With r²SCAN-L, we obtain for rhombohedral silver cobalt iridium telluride (Ag$_{4}$Co$_{3}$IrTe$_{8}$) (R$\bar{3}$m, no. 166) a density of states within about 0.4 eV of the Fermi level of 0.310 states/eV per atom. Calculations on orthorhombic barium strontium gold oxide (Ba$_{3}$SrAu$_{2}$O) (Cmmm, no. 65) with PBEsol yield a density of states within about 0.4 eV of the Fermi level of 0.711 states/eV per atom. With PBEsol, we obtain for PtSbS (P213) (at 4 GPa) a density of states within about 0.4 eV of the Fermi level of 0.414 states/eV per atom. Calculations on rhombohedral aluminum zirconium carbide (Al$_{4}$Zr$_{2}$C$_{5}$) (R$\bar{3}$m, no. 166) (+1% [1$\bar{1}$00] uniaxial strain) with LDA yield a density of states within about 0.4 eV of the Fermi level of 0.174 states/eV per atom.